Simulation summary

Compound & Symmetry & System & Method & Remark & Result \\
\hline
unsupported 12-cation-layer (001) slab cleaved from ferroelectric o-Hf0.5Zr0.5O2 (Pca21) & - & polar axis c, Hf and Zr in alternate planes, bare, faces named by its polarization as cut & one-shot HSE06 on r²SCAN+rVV10 orbitals and geometries & not checked against measurements; the film left that phase as it relaxed, and what it became depends on the search & surface excess energy per unit area relative to the parent crystal, averaged over both sides 1.498 J m-2; ΔE vs. bulk monoclinic (P21/c) 272.8 meV per cation \\
Si42C10O64 model of amorphous silicon oxycarbide containing 9 at.% carbon and no hydrogen & - & one Xe atom, at one cell's lowest site, centred 3.55 Å from the nearest atom of the undisturbed glass, closest contact Xe to O 3.56 Å, at rest & r²SCAN+rVV10 & the glass is a bond-switching model & net Bader charge of the xenon atom 0.03 e; greatest distance moved by any atom of the glass 0.01 Å; distortion energy of the glass matrix 0.00 eV \\
SiO2-covered Si3N4 (model 2) & - & N atom (bonded to 3 Si at 1.69 to 1.97 Å; 2.0 Å from the defect's centre; 0.6 Å into the amorphous Si3N4 from the interface) at a Si dangling bond (backed by three N) (charge -1; 2.5 Å into the amorphous Si3N4 from the interface) in a stack & r²SCAN ΔSCF on HSE06 geometries & atoms' shifts narrowly missed their lab check; one small model of the interface & N 1s BE shift (reference: mean peak position inside the amorphous Si3N4, defect absent) -1.18 eV \\
perovskite-phase SrTiO3 with 2 tantalum substituted for titanium and 1 strontium vacancy for every 8 formula units & - & lowest arrangement found, stress-free, space group P2, pseudocubic axes a ≤ b ≤ c & r²SCAN+rVV10 & this method missed its lab check; the cell is polar, so this may be a frozen ferroelectric's response; omits the quantum motion that keeps real SrTiO3 non-polar & soft-mode wavenumber along a 75 cm^-1; soft-mode frequency along the b axis 64 cm^-1; soft-mode frequency (E ∥ c) 162 cm^-1; Δε_soft/ε_ion along a 0.71; soft-mode dielectric strength normalised to the sum over all polar phonons (E ∥ b) 0.18; soft-mode fraction of the ionic dielectric constant along c 0.21 \\
bare Ir(111) slab & - & Cl atom (in Cl3Si; bonded to Si, and to Ir of the surface) of reacted SiCl4 (split into Cl3Si (on Ir) and Cl (on Ir)), coverage 0.98 per nm² & PBEsol ΔSCF on r²SCAN+rVV10 geometries & its lab check passed, but had no case like this; other products may be lower & chlorine 2p3/2 electron binding energy below the Fermi level after calibration against a single experimental peak 198.89 eV \\
aqueous cleavage of the Si-H bond of SiH-H on an edge of a ten-atom cage cut from silicon and capped with H, as on a (100) face (a cluster model of silicon) by HF2⁻ & - & 3 further explicit waters, etchant at 1 mol/L, associative path & PBE0-D3(BJ)/SMD//B3LYP-D4 & this method missed its lab check; a structure keeps a stray imaginary mode; the vibrations don't confirm a saddle; B3LYP-D4 and ωB97M-V disagree, so the saddle may be misplaced & activation free energy at 25 °C (largest rise from the reactants or any earlier minimum) 112.6 kJ mol⁻¹; log10(k_Eyring/s⁻¹) per bond at 25 °C with 1 mol/L etchant -6.9 \\
gas-phase dissociative ionization e⁻ + MgCpH → MgCp⁺ + H + 2 e⁻ & - & - & r²SCAN-D4//ωB97X-D3(BJ) & not checked against measurements & thermodynamic threshold (T = 0 K) 9.52 eV \\
gas-phase electron-impact dissociative ionization GeH(NH2)3 + e⁻ → NH2⁺ + GeH(NH2)2 + 2e⁻ & - & - & B2GP-PLYP-D3(BJ)//ωB97X-D3(BJ) & not checked against measurements & thermodynamic threshold (T = 0 K) 14.79 eV \\
hexagonal lanthanum oxide & P-3m1 & interstitial Sn diffusion, path: the lowest for long-range travel within one plane, charge 0 & DFT (r2SCAN) & not checked against measurements & activation energy for migration under hydrostatic strain, volume change -1.5% 0.691 eV; activation energy for migration under hydrostatic strain, volume change +1.5% 0.644 eV; migration energy at -2% biaxial strain in the (001) plane 0.500 eV; migration energy at +2% biaxial strain in the (001) plane 0.821 eV; activation energy for migration in the most favorable orientation, uniaxially stressed along [100] to -1% strain 0.570 eV; activation energy for migration in the most favorable orientation, uniaxially stressed along [100] to +1% strain 0.649 eV \\
uncovered (111) face of CoSi2 with a terminal silicon–cobalt–silicon trilayer & - & surface Si atom (bonded to 3 Co and 3 Si, and to C of the adsorbate; level with the adsorbate-free surface's top heavy atom; one of 2 alike) beside reacted AlMe3 (split into CH3Al (on Co and Si) and 2 × CH3 (on Si)), coverage 0.91 per nm² & RPBE ΔSCF on r²SCAN+rVV10 geometries & its lab check passed, but had no case like this; other products may be lower & silicon 2p3/2 electron binding energy below the Fermi level after calibration against a single experimental peak 99.21 eV; ΔEB(Si 2p3/2) relative to the substrate line -0.29 eV \\
α-quartz SiO2(0001) with 9.7 geminal OH groups per nm² & - & etch step (*O)2SiF(OH) + HF(g) + H2O(g) → (*O)SiF2(OH) + *OH + H2O(g) (HF breaking the Si-O back bond, with H2O as the proton's relay), 1.44 nm² cell & rev-vdW-DF2//r²SCAN+rVV10 & r2SCAN+rVV10 missed its lab check on barriers; a higher saddle may lie on the way; the saddle covers only a later part of the step & activation energy from the adsorbed state 1.42 eV; transition-state energy vs. reactants at infinite separation 0.47 eV \\
non-crystalline Ga2O3 & - & 15 non-hydroxyl O atoms (those within 4 Å of the defect) at interstitial H (charge +1; as a hydroxyl; nearest metals Ga at 2.4 Å, Ga at 2.5 Å, Ga at 2.6 Å, Ga at 2.7 Å and Ga at 3.2 Å) & DFT (r2SCAN) & not checked against measurements; a learned potential made the glass; without the cell's charged background, about 0.2 eV higher per unit of positive charge & site-averaged initial-state O 1s CLBE shift relative to the same sites without the defect 0.14 eV \\
α-Al2O3(0001)-supported Bi_3 cluster (bare support) & - & lowest flat-lying form & r²SCAN+rVV10 & the flat form isn't level & closest Bi···Bi contact within the cluster 2.93 Å; min. distance to a surface oxygen atom 2.41 Å; Q_Bader of the cluster 0.09 e; net spin magnetisation of the cluster by Hirshfeld partitioning 0.8 Bohr magnetons; metal–support adhesion energy of the whole cluster, with the free cluster held in its adsorbed shape (positive if bound) 2.02 eV \\
interstitial oxygen in amorphous indium gallium zinc oxide (In:Ga:Zn = 2:1:2) & - & at a site where it rests at charge 0 as a peroxide ion, with O bonded to Zn at 2.00 Å, In at 2.14 Å, and O bonded to Zn at 1.93 Å, In at 2.27 Å, Fermi level at the conduction band minimum, against ½O2 & DFT (r2SCAN) & a learned potential made the glass; not checked against measurements, and a related check on crystals missed; one site in one model & defect formation energy, q = 0 0.52 eV; defect formation energy, q = -2 0.08 eV \\
K interstitial in a-Ti42C17N41 & - & relaxed from the largest voids, mean over sites & RPBE on r²SCAN geometries & the same calculation in r2SCAN missed its lab check; a learned potential made the glass; single hops understate the barrier to diffusion & min Em (single hop) 0.93 eV; formation energy of the saddle-point configuration of the lowest-barrier hop, with μ_K = E(bulk K) 2.47 eV \\
Sr:Hf0.5Zr0.5O2 in the antipolar Pbca phase, 6.25 cation% Sr, with compensating V_O on 3.12% of O sites & - & stress-free, one quasi-random Hf15Zr15Sr2O62 cell & DFT (LDA) & not checked against measurements & shortest axis of the pseudocubic unit cell 4.968 Å; median of the three pseudocubic lattice parameters 5.064 Å; length of the longest pseudocubic cell edge 5.220 Å \\